First-principles data

* (100) MgAg$_{2}$Cu surface [I$\bar{4}$m2], thickness t = 7.9 Å: r²SCAN theoretical bandgap energy 0.00 eV
* (010) Pd$_{4}$CuSn surface [C2/m], thickness t = 17.2 Å: PBEsol theoretical bandgap energy 0.00 eV
* (110) Ru$_{3}$RhAl$_{4}$ surface [P4/mmm], thickness t = 4.2 Å: HSE06 theoretical bandgap energy 0.00 eV
* InAg [Pmma]: HSE03 theoretical bandgap energy 0.00 eV
* LuAgTe$_{2}$ [P$\bar{4}$2$_{1}$m]: optPBE-vdW theoretical bandgap energy 0.83 eV
* MoReS$_{4}$ [Pm]: HSE06+D3(BJ) theoretical bandgap energy 0.76 eV
* (110) WSb$_{2}$S surface [C2/m], thickness t = 12.5 Å: HSE06 (remark: doubtful: the gap is so narrow that the bands may be crossed or inverted) theoretical bandgap energy 0.13 eV
* ordered In$_{3}$Se$_{0.75}$S$_{0.25}$ [R$\bar{3}$m]: HSE06 theoretical bandgap energy 0.00 eV
* (010) Sr$_{2}$SbSnP surface [P2$_{1}$/m], thickness t = 4.4 Å: HISS theoretical bandgap energy 1.21 eV
* (001) dimagnesium silicate surface [Fddd], thickness t = 10.8 Å: HISS theoretical bandgap energy 6.00 eV [experiment: bulk Mg2SiO4 (forsterite, olivine, Pnma): band gap = 8.8 eV (approximate)]
* ZnSbTe$_{2}$Cl [C2/m]: vdW-DF3-opt1 theoretical bandgap energy 0.54 eV
* (100) NpFe$_{2}$Si$_{2}$ surface [I4/mmm], thickness t = 3.9 Å: LDA theoretical bandgap energy 0.00 eV
* Y2CoSi2 [C2/m], (010) surface, 6.1 Å film: HSE12 theoretical bandgap energy 0.00 eV
* (100) AuCu$_{5}$ surface [Cmmm], thickness t = 3.7 Å: HSE06 theoretical bandgap energy 0.00 eV
* Ta$_{8}$V [I4/mmm]: rMS-RPBEl theoretical bandgap energy 0.00 eV
* Cs$_{2}$RbAsF$_{6}$ [Fm$\bar{3}$m]: PBEsol theoretical bandgap energy 4.41 eV
* germanium(II) oxide [Imm2]: HSE06 theoretical bandgap energy 3.19 eV
* LaCrS3 [Pnma], (001) surface, 13.0 Å film: HSE06 theoretical bandgap energy 1.12 eV
* (100) Ta$_{2}$Rh surface [I4/mcm], thickness t = 12.5 Å: r²SCAN theoretical bandgap energy 0.00 eV
* ScGa3Al3N7 [Cm]: LDA theoretical bandgap energy 2.88 eV
* Sc2CrF8 [C2/m]: N12 theoretical bandgap energy 0.52 eV
* V5W2Cr [I4/mmm], (100) surface, 10.6 Å film: HSE06 theoretical bandgap energy 0.00 eV
* (100) BaCuCoF$_{6}$ surface [C2], thickness t = 11.2 Å: HISS theoretical bandgap energy 3.47 eV
* RhCu$_{4}$Al$_{5}$, (110) slab, ~9 Å slab cut parallel to {310} of the cubic parent structure, with Ni occupying the outermost Cu sites: PBEsol theoretical bandgap energy 0.00 eV